Simulation summary

Within r2SCAN with semicore states, an O atom (bonded to 3 In and 1 Zn at 2.04 to 2.19 Å) in amorphous In-Ga-Zn oxide (In:Ga:Zn = 4:1:1) (defect-free, quenched sample 1) (remark: such values missed their lab check; a learned potential made the glass) is found to have a quadrupole coupling C_Q of ¹⁷O of -2.05 MHz.

An O atom (bonded to 2 Ga and 1 Zn; to 2 Ga and 2 Zn without the defect; 2.29 Å from the defect) at an O vacancy (charge +2; the missing O was bonded to 1 In, 2 Ga and 1 Zn; nearest metals Ga at 2.1 Å, In at 2.2 Å, Ga at 2.3 Å, Zn at 2.4 Å and Ga at 3.6 Å) in amorphous InGaZnO4 (cooled at 270 K/ps) was studied in HSE06 on r2SCAN geometries (remark: such values missed their lab check; a learned potential made the glass), where its quadrupole coupling C_Q of ¹⁷O equals 6.38 MHz.

Within LAK on r2SCAN geometries, an O atom (bonded to 2 Ga and 1 Zn at 1.79 to 1.94 Å) in amorphous oxide with a metal composition of In:Ga:Zn = 5:1:3 (defect-free, melt-quenched sample 4) (remark: such values missed their lab check; a learned potential made the glass) is found to have a quadrupole coupling C_Q of ¹⁷O of 5.46 MHz.

An O atom (bonded to 2 In and 2 Zn; 3.26 Å from the defect) at an O vacancy holding two H (charge 0; as two H on metals; the missing O was bonded to 2 In and 1 Ga; nearest metals Ga at 1.8 Å, In at 2.1 Å, Zn at 3.0 Å, In at 3.2 Å and Zn at 3.4 Å) in amorphous oxide with a metal composition of In:Ga:Zn = 5:1:6 was studied in r2SCAN (remark: such values missed their lab check; a learned potential made the glass; includes a lasting rearrangement of the glass), where its quadrupole coupling C_Q of ¹⁷O equals 4.83 MHz and its field-gradient asymmetry η equals 0.36.

An O atom (bonded to 1 In, 2 Ga and 1 Zn; 2.77 Å from the defect) at interstitial H (charge +1; as a hydroxyl; nearest metals In at 2.7 Å, Ga at 2.7 Å, In at 2.8 Å, In at 2.8 Å and Ga at 3.2 Å) in amorphous oxide with a metal composition of In:Ga:Zn = 4:2:3 was studied in HSE06 on r2SCAN geometries (remark: such values missed their lab check; a learned potential made the glass), where its quadrupole coupling C_Q of ¹⁷O equals 3.67 MHz.

An O atom (bonded to 3 In; 3.32 Å from the defect) at an O vacancy (charge 0; the missing O was bonded to 2 In, 1 Ga and 1 Zn; nearest metals Ga at 1.6 Å, In at 1.7 Å, Zn at 2.1 Å, In at 2.5 Å and In at 3.5 Å) in amorphous oxide with a metal composition of In:Ga:Zn = 2:3:1 was studied in HSE06 on r2SCAN geometries (remark: such values missed their lab check; a learned potential made the glass), where its quadrupole coupling C_Q of ¹⁷O equals -5.04 MHz.

Within LAK on r2SCAN geometries, an O atom (bonded to 1 In and 2 Ga at 1.86 to 2.19 Å) (the lower in coupling of 2 such) in amorphous oxide with a metal composition of In:Ga:Zn = 2:1:1 (defect-free, melt-quenched sample 6) (remark: such values missed their lab check; a learned potential made the glass) is found to have a quadrupole coupling C_Q of ¹⁷O of 3.59 MHz.

Within r2SCAN with semicore states, an O atom (bonded to 1 In, 1 Ga and 2 Zn at 1.89 to 2.23 Å) in amorphous oxide with a metal composition of In:Ga:Zn = 3:1:1 (defect-free, melt-quenched sample 3) (remark: such values missed their lab check; a learned potential made the glass) is found to have a quadrupole coupling C_Q of ¹⁷O of -1.96 MHz.